At the DFT-r2SCAN level, Hg-substituted InAs (F-43m, 3.12% Hg occupancy on the In site, 5.6×10²⁰ cm⁻³) (neutral dopant repeated periodically, cell clamped at the dopant-free r2SCAN+rVV10 lattice, SO coupling ignored) (remark: not checked against measurements) shows a number of mobile holes per impurity atom of 1.

According to DFT-r2SCAN, Ge (Fd-3m) substitutionally doped with 1.4×10²¹ cm⁻³ Be (3.12 at.%) (neutral dopants in a periodic supercell, undoped r2SCAN lattice parameters, without SOC, CBM taken at L) (remark: not checked against measurements) has a number of mobile holes per impurity atom of 2.

At the LAK on r²SCAN geometries level, BAs (F-43m) at 6.25% Zn occupancy of the B site (2.3×10²¹ Zn atoms per cm³) (neutral dopants in a periodic supercell, undoped r2SCAN lattice parameters, without SOC) (remark: not checked against measurements) shows a number of mobile holes per impurity atom of 1.

According to LAK on r²SCAN geometries, SiGe (F-43m) with Be on 6.25% of the Ge sites (1.5×10²¹ cm⁻³) (ordered alloy, periodic array of neutral dopants, at the undoped r2SCAN lattice, no spin-orbit coupling) (remark: not checked against measurements) has a number of mobile holes per impurity atom of 2.

At the LAK on r²SCAN geometries level, P-4m2 Si$_{3}$Ge doped with 1.5×10²¹ cm⁻³ Tl (4.17% of the Si sites) (ordered alloy host, neutral dopants in a periodic supercell, site with 2 Si and 2 Ge neighbors, lattice fixed at undoped r2SCAN values, C$_{2v}$ site, without spin-orbit coupling) (remark: not checked against measurements; another form is close in energy, and other methods may prefer it) shows a number of mobile holes per impurity atom of 1.